Formula; Symmetry; Method; Result
Ba2MnTeO6; P4/mmm; BEEF-vdW; calculated energy band gap 0.00 eV
BaAg2Si; R3m; PBEsol; ΔEf -0.19 eV per atom